Calculated properties

Compound & System & Functional & Remark & Result \\
\hline
the gas-phase dissociative electron attachment e⁻ + SiMe(CF3) → Si(CF3) + CH3⁻ & - & CCSD(T)//ωB97X-D3(BJ) & not checked against measurements & thermochemical onset at 0 K 3.21 eV \\
amorphous InGaO_x (In/Ga = 1/1) & In atom (bonded to 5 O; 3.86 Å from the defect) at interstitial H (charge +1; as a hydroxyl; nearest metals Ga at 2.4 Å, In at 2.7 Å, Ga at 3.0 Å, Ga at 3.0 Å and In at 3.1 Å) & r2SCAN meta-GGA & not checked against measurements; a learned potential made the glass; without the cell's charged background, about 0.2 eV higher per unit of positive charge; with the core hole its sign may differ & initial-state In 1s core-level shift (CLS) from the mean In binding energy in the defect-free film 0.40 eV; In 1s binding energy shift in the initial-state approximation, relative to the same atom without the defect -0.04 eV \\
Ti at the coincidence-site interface formed by Cu(111) and wurtzite-type AlN(000$\bar{1}$) with N termination & one solute atom per 0.72 nm², with AlN strained -2.2% and -2.2% to fit a 13:9 surface-cell match at 13.9° rotation & r2SCAN meta-GGA & not checked against measurements; an idealized interface, with no sites tried inside the AlN & lowest segregation energy, referenced to a substitutional site in bulk Cu (negative values favour segregation) -2.13 eV \\
aqueous [FeF$_{4}$]²⁻ ion & distorted tetrahedral, quintet & B3LYP-D4/C-PCM with no outer waters & - & maximum harmonic vibrational wavenumber 422 cm^-1 \\
Si/Ti-terminated (131) surface of C54-structured TiSi$_{2}$ containing one F-on-Si point defect at a depth of 0.5 Å & unit cell with a < b < c & rev-vdW-DF2 & this method missed its lab check on pure metals; metastable, as the impurity lies over 1 eV lower away from the site & reaction energy for substituting F for Si, consuming HF(g) and yielding ½ H$_{2}$(g) and Si(s) 0.60 eV; segregation energy relative to the equivalent site 4.6 Å below the surface (negative if this site is favored) -1.29 eV \\
CaCu5-type Cu$_{5}$Sr & J ∥ [0001] on (11$\bar{2}$0), single crystal, Fuchs-Sondheimer-type diffuse surfaces with p = 0 & r2SCAN + a Boltzmann size-effect model & not checked against measurements; its bulk resistivity comes from a calculation that missed its lab check & film resistivity ρ at t = 5 nm, T = 295 K 12.2 μΩ-cm; film resistivity ρ at t = 10 nm, T = 295 K 9.45 μΩ-cm; film resistivity ρ at t = 20 nm, T = 295 K 8.10 μΩ-cm \\
Mo(110), with half a layer of O in threefold hollows (2×1) & surface O atom (bonded to 3 Mo, and to B of the adsorbate; 0.1 Å above the adsorbate-free surface's top heavy atom) beside intact adsorbed BF3, coverage 0.89 per nm² & RPBE ΔSCF on r2SCAN+rVV10 geometries & its lab check passed, but had no case like this & O 1s core-electron binding energy (CEBE) from E$_{F}$ on a scale anchored to one measured line 531.19 eV \\
isolated system of one neutral silver atom and one neutral iridium atom & Ir → Ag (at rest), vs. E$_{lab}$, classical scattering on the repulsive part of V(r), lowest state found & scalar-relativistic r2SCAN & not checked against measurements & nuclear stopping power per unit atomic number density at 278 eV 678 eV Å²; nuclear stopping power per unit atomic number density at 835 eV 1340 eV Å²; nuclear stopping power per unit atomic number density at 2782 eV 2620 eV Å²; nuclear stopping power per unit atomic number density at 8346 eV 4480 eV Å² \\